Simulation summary

HSE run on Ba2TiNbO6 (barium titanium niobium oxide) in #225, pressure: 2 GPa finished: N(E) within ~0.2 eV of E_F = 0.188 states/eV per atom